[hybrid DFT (HSE06)] wurtzite ZnO in P63mc, N on O's site next to N on O's site, charge -1, spin 1/2, about Cs symmetry, nucleus: Zn with 1 N at 1.96 Å and 3 O at 1.98 to 2.00 Å, 1.96 Å from the atom with the most spin: ⁶⁷Zn quadrupolar coupling constant CQ = -9.89 MHz, electric field gradient asymmetry parameter = 0.38, Voronoi atomic spin population ρ = 0.033 electrons, local s-channel spin population (PAW-sphere projection) = 0.005 electrons, site-projected net spin of p character (PAW sphere) = 0.014 electrons, d contribution to the site's PAW-sphere spin magnetisation = 0.015 electrons
[hybrid DFT (HSE06)] IGZO (InGaZnO₄) in P2/m, gallium–oxygen complex (Ga_Zn–Oᵢ), Ga and Zn ordered in rows, charge 0, spin 1/2, about C1 symmetry, nucleus: Zn with 6 O at 2.00 to 2.29 Å, 2.29 Å from the atom with the most spin (remark: this charge is never the stable one): ⁶⁷Zn quadrupolar coupling constant CQ = -8.52 MHz, electric field gradient asymmetry parameter = 0.75, Voronoi atomic spin population ρ = 0.014 electrons, local s-channel spin population (PAW-sphere projection) = -0.002 electrons, d contribution to the site's PAW-sphere spin magnetisation = 0.014 electrons